Formula	Case	Functional	Remark	Parent bulk phase energy with the monoclinic (P21/c) bulk set to zero [meV per cation]
vacuum-separated ZrO2 (001) slab containing 6 cation planes and constructed from the non-centrosymmetric orthorhombic structure (space group Pca2_1)	polar c axis, 1 H2O adsorbed on each surface per 27 Å² cell, surfaces labeled by the as-cut polarization	HSE06 on r2SCAN+rVV10 geometries	not checked against measurements	62.7
freestanding (001)-oriented tetragonal Hf0.5Zr0.5O2 (P42/nmc) thin film with a thickness of 6 cation layers	indexed with a = 3.6 Å, b = 3.6 Å, c = 5.2 Å, Hf and Zr on alternating planes, each surface with 2 NH in place of O per 26 Å²	LDA on r2SCAN+rVV10 geometries	not checked against measurements	84.5
freestanding (001)-oriented tetragonal HfO2 (P42/nmc) thin film with a thickness of 6 cation layers	2 O replaced with 2 NH per face per 25 Å² surface unit cell, indices based on a 3.6 × 3.6 × 5.2 Å unit cell	HSE06 on r2SCAN+rVV10 geometries	not checked against measurements	154.7